Computed values

amorphous Al2O3 surface with 7.2 F atoms per nm², tricarbonyl(2,3-dimethylbutadiene)ruthenium adsorbed, 1.11 nm² cell, gas at 10 Pa by transition-state theory on r2SCAN+rVV10 (remark: not checked against measurements; one patch of a glass that a learned potential made; the slab has a lower form) -> log10 of the equilibrium fractional coverage by the intact molecule at 250 °C, ignoring reactions -3.7